DFT results

Calculations on Ca₃Mg₅Ag [P-62m, no. 189] with r²SCAN yield an Ag 4d orbital occupancy per atom of 9.9 and an EF-referenced center of mass of the occupied Ag 4d partial DOS of -5.22 eV.